DFT results

r2SCAN+rVV10 run on a-SiO2 with 4.1 surface OH sites per nm², band of the bend of OH bonded to Si (mixed with the motion of the slab's own bonds; Si-O stretch of OH bonded to Si; the 2nd highest in wavenumber of 3 such; one mode per cell) at the reacting site before the step O-H* + Hf(NEtMe)4 → O-Hf(NEtMe)3* + HNEtMe, slab model with a cell area of 1.5 nm² (remark: one small patch, and a learned potential made the glass; less sure, as it couples to atoms that were held) finished: share of the named motion in the band = 59 %